Within PBE, a B$_{Si}$ center in GeSiN$_{2}$O [#8] (1 out of 6) is found to have a unit cell dimension a of 5.610 Å, a lattice parameter b of 9.064 Å, a c-axis lattice parameter of 5.000 Å, a mean dopant–neighbour distance over the 4 closest atoms of 1.564 Å and a volume change per atom of -2.916 %. Within PBEsol, Hf3Rh3Si2Ge [P3] is found to have a unit cell dimension a of 6.482 Å and a c-axis lattice parameter of 3.844 Å. NaTlO$_{2}$ [#166] was studied in r2SCAN, where its unit cell dimension a equals 3.369 Å and its c-axis lattice parameter equals 16.39 Å. When it is measured, a = 3.351, c = 16.52 Å (CsCl2I type). cubic gallium antimonide was studied in PBEsol, where its unit cell dimension a equals 6.113 Å, its ρ$_{calc}$ equals 5.567 g/cm3, its average distance from each atom to its closest neighbor equals 2.647 Å and its mean Sb–neighbor distance (4 nearest neighbors) equals 2.647 Å. When it is measured, a = 6.12 Å (zincblende, 293 K) and the density is 5.6137 g/cm³ (single crystal, 298 K). InGaAlP$_{3}$ [#156] was studied in PBEsol, where its unit cell dimension a equals 3.954 Å and its c-axis lattice parameter equals 19.41 Å. Within PBE, B$_{2}$NAs [#12] is found to have a unit cell dimension a of 13.23 Å, a lattice parameter b of 2.634 Å, a c-axis lattice parameter of 5.379 Å, a ρ$_{calc}$ of 4.043 g/cm3, an average distance from each atom to its closest neighbor of 1.636 Å and an angle between the a and c axes of the conventional cell of 104.4 deg. Within PBEsol, a Pb$_{In}$ center in In$_{2}$GaAlO$_{6}$ [#187] (1 out of 6) is found to have a unit cell dimension a of 3.312 Å, a c-axis lattice parameter of 12.04 Å, a mean dopant–neighbour distance over the 6 closest atoms of 2.320 Å and a volume change per atom of 2.103 %. Within PBE, a Si$_{Al}$ center in InAlSb$_{2}$ [#156] (-1.2% biaxial strain in the (0001) plane, 1/9 doping) is found to have a unit cell dimension a of 4.477 Å, a c-axis lattice parameter of 7.510 Å, a mean dopant–neighbour distance over the 4 closest atoms of 2.690 Å and a volume change per atom of 0.099 %.